one Pb atom on defect-free freestanding single-layer GaS by rev-vdW-DF2 on r2SCAN+rVV10 geometries (remark: the same calculation in r2SCAN+rVV10 missed its lab check) → binding energy (at its deepest site, against the free atom, positive if bound) 0.81 eV, energy relative to the free atom (at the transition state for passing through) 1.90 eV
single Fe adatom on a free-standing pristine 1T-HfS2 monolayer by rev-vdW-DF2 on r2SCAN+rVV10 geometries (remark: the same calculation in r2SCAN+rVV10 missed its lab check) → binding energy (at its deepest site, against the free atom, positive if bound) 3.91 eV
isolated In atom on free-standing monolayer 1H-MoS2 containing a tilt grain boundary of misorientation angle 21.8° made of 5- and 7-membered rings with Mo-Mo homoelemental bonds by RPBE on r2SCAN+rVV10 geometries (remark: the same calculation in r2SCAN+rVV10 missed its lab check) → binding energy (at its deepest site, against the free atom, positive if bound) 2.00 eV, energy relative to the free atom (at the transition state for passing through) 1.60 eV, energy relative to an adatom on the pristine sheet (at its deepest site) -1.33 eV, energy relative to an adatom on the pristine sheet (at the transition state for passing through) 2.27 eV
aluminum (Al) (space group Fm-3m), F–F complex, with each F sitting off-centre in its own Al vacancy,, 108-site supercell, 2.28 Å apart, on lattice sites 4.88 Å apart, sharing 2 host neighbours, each F beside 3 Al by PBEsol on rescaled r2SCAN geometries (remark: the same calculation in r2SCAN missed its lab check on indium's pairs in Cu and Ag; takes r2SCAN's k-mesh correction, which is too large for this functional; may include binding to the vacancy beside F; the interaction reaches far, so further shells and periodic images may matter) → binding energy (positive if they attract) 0.359 eV
isolated Ir atom on substrate-free 1T-ZrS2 single layer with a cross-layer S vacancy pair on nearest-neighbour top and bottom sites by HSE06+rVV10 on r2SCAN+rVV10 geometries (remark: the same calculation in r2SCAN+rVV10 missed its lab check; the empty opening is metastable) → binding energy (at its deepest site, against the free atom, positive if bound) 7.57 eV, energy relative to the free atom (at the transition state for passing through) -5.86 eV, energy relative to an adatom on the pristine sheet (at its deepest site) -2.44 eV, energy relative to an adatom on the pristine sheet (at the transition state for passing through) -0.73 eV
Au adatom on porous free-standing graphene lacking one six-atom ring, the 6 dangling-bond edge atoms each capped by one F by RPBE on r2SCAN+rVV10 geometries (remark: the same calculation in r2SCAN+rVV10 missed its lab check; a lower state that displaces an atom of the sheet isn't counted) → binding energy (at its deepest site, against the free atom, positive if bound) -0.24 eV, energy relative to an adatom on the pristine sheet (at its deepest site) 0.03 eV
one Cr atom on a free-standing 1H-WSe2 sheet with an O impurity on one Se site of the upper surface by HSE06+rVV10 on r2SCAN+rVV10 geometries (remark: the same calculation in r2SCAN+rVV10 missed its lab check) → binding energy (at its deepest site, against the free atom, positive if bound) 0.93 eV, energy relative to the free atom (at the transition state for passing through) 2.04 eV, energy relative to an adatom on the pristine sheet (at its deepest site) -0.18 eV, energy relative to an adatom on the pristine sheet (at the transition state for passing through) 2.79 eV
Co adatom on a free-standing GaS monolayer containing a single top-layer S vacancy by HSE06+rVV10 on r2SCAN+rVV10 geometries (remark: the same calculation in r2SCAN+rVV10 missed its lab check) → binding energy (at its deepest site, against the free atom, positive if bound) 3.84 eV, energy relative to the free atom (at the transition state for passing through) -0.88 eV, energy relative to an adatom on the pristine sheet (at its deepest site) -2.89 eV, energy relative to an adatom on the pristine sheet (at the transition state for passing through) 0.07 eV